| Compound | System | Theory | Remark | Zn 2p chemical shift in binding energy, referenced to the average of all Zn sites in the defect-free film [eV] |
|---|---|---|---|---|
| low-density amorphous structure of InGaZnO4 at 5.24 grams per cubic centimetre | Zn atom (neighbours O at 1.91, 1.96, 2.00 and 2.29 Å; nearest metal Zn at 2.97 Å; 1.93 Å from the defect) at an O vacancy (charge +2; the missing O was bonded to 1 Ga and 2 Zn; nearest metals Zn at 1.9 Å, Zn at 2.0 Å, Ga at 2.2 Å, Zn at 3.3 Å and Ga at 3.5 Å) | HSE06 ΔSCF on r2SCAN geometries | not checked against measurements; a learned potential made the glass; without the cell's charged background, about 0.2 eV higher per unit of positive charge | 0.54 |